DFT results

Calculations on tetragonal barium strontium lead oxide Ba3Sr3Pb2O2 in No. 115 with DFT (PBE) yield a formation energy of -1.39 eV per atom.
With r2SCAN meta-GGA, we obtain for orthorhombic tin silicide SnSi3 in No. 51 (remark: doubtful: it includes the strain energy of another functional's geometry) a formation energy of 0.11 eV per atom.
With SevenNet-0 (machine-learned potential), we obtain for berlinite AlPO4 in P3121 a formation energy of -2.70 eV per atom. Experiment gives it a formation enthalpy of -1733.4 kJ/mol (berlinite, 298.15 K).
With PET-OMAD-S (machine-learned potential), we obtain for monoclinic Ga2PN in No. 12 a formation energy of -0.21 eV per atom.
With PBE+D3(BJ), we obtain for VPtSSe3 in Pm a formation energy of -0.52 eV per atom.
Calculations on monoclinic InGa2Al3As5P in No. 8 with DFT (PBEsol) yield a formation energy of -0.35 eV per atom.
With DFT (PBEsol), we obtain for wurtzite-derived ZnSiN2 a formation energy of -0.93 eV per atom.
Calculations on rhombohedral scandium indium aluminum oxide ScInAl2O6 in No. 146 with vdW-DF-cx yield a formation energy of -2.94 eV per atom.
With DFT (PBEsol), we obtain for tetragonal tungsten iridium oxide WIrO4 in No. 113 a formation energy of -1.39 eV per atom.
Calculations on Pb3Sn2S4Se in R3m with DFT (PBE) yield a formation energy of -0.49 eV per atom.
Calculations on spinel Co2CuS4 with DFT (PBEsol) yield a formation energy of -0.53 eV per atom.
Calculations on cubic Na3SbS4 with PET-OMat-S (machine-learned potential) yield a formation energy of -0.77 eV per atom.
Calculations on K3AgH2N2 in R3m with r2SCAN meta-GGA (remark: doubtful: it includes the strain energy of another functional's geometry) yield a formation energy of 0.10 eV per atom.
With MACE-MPA-0 (machine-learned potential), we obtain for triclinic Sn3Si2GeO12 in No. 1 a formation energy of -2.02 eV per atom.
With DFT-LDA, we obtain for a sheet of Hf3Se5S in P31m (1 layer) (remark: doubtful: it includes the strain energy of another functional's geometry) a formation energy of -1.33 eV per atom.
With DFT (PBE), we obtain for Remeika phase La3Co4Sn13 (remark: doubtful: it includes the strain energy of another functional's geometry) a formation energy of -0.39 eV per atom.
With r2SCAN meta-GGA, we obtain for orthorhombic ruthenium tungsten oxide RuWO5 in No. 38 (remark: doubtful: it includes the strain energy of another functional's geometry) a formation energy of -1.70 eV per atom.
With DFT (PBEsol), we obtain for ZrTiSi2 in P21/m a formation energy of -0.91 eV per atom.
Calculations on orthorhombic calcium lead oxide Ca2PbO4 in No. 55 with DFT (PBE) yield a formation energy of -2.13 eV per atom.
With DFT (PBEsol), we obtain for monoclinic zinc indium gallium telluride Zn2InGa3Te8 in No. 5 a formation energy of -0.32 eV per atom.
With optB88-vdW, we obtain for monoclinic Bi3SbS2Te4 in No. 8 (remark: doubtful: it includes the strain energy of another functional's geometry) a formation energy of -0.28 eV per atom.
With DFT (PBE), we obtain for orthorhombic cesium vanadium chromium fluoride Cs3VCr2F12 in No. 38 (remark: doubtful: it includes the strain energy of another functional's geometry) a formation energy of -3.05 eV per atom.
With DFT (PBE), we obtain for AlGa2B3P6 in Cm a formation energy of -0.18 eV per atom.
With PET-OMat-S (machine-learned potential), we obtain for CdPb in P-6m2 a formation energy of 0.06 eV per atom.
Calculations on W2TiMoSi8 in P-1 with MACE-MPA-0 (machine-learned potential) yield a formation energy of -0.43 eV per atom.
Calculations on tetragonal Pb4Sn4S4Te3Se in No. 139 with PET-OMAD-S (machine-learned potential) yield a formation energy of -0.38 eV per atom.
Calculations on orthorhombic yttrium telluride YTe3 in No. 63 with PET-OMat-S (machine-learned potential) (remark: doubtful: it includes the strain energy of another functional's geometry) yield a formation energy of -0.91 eV per atom.
Calculations on defect chalcopyrite CdGa2Se4 with DFT-LDA yield a formation energy of -0.58 eV per atom.
With PBE+D3(BJ), we obtain for triclinic Hf2S2TeSe in No. 2 (remark: doubtful: it relaxed to a cell whose proportions differ from the given one's by over 8%) a formation energy of -1.38 eV per atom.
With PET-OMat-S (machine-learned potential), we obtain for hexagonal Ag-Cd compound Ag2Cd in No. 194 a formation energy of 0.04 eV per atom.
Calculations on orthorhombic mercury zinc telluride Hg2ZnTe3 in No. 44 with rSCAN (remark: doubtful: it includes the strain energy of another functional's geometry) yield a formation energy of -0.33 eV per atom.
Calculations on trigonal molybdenum aluminum silicide MoAlSi in No. 153 with DFT-LDA (remark: doubtful: it includes the strain energy of another functional's geometry) yield a formation energy of -0.45 eV per atom.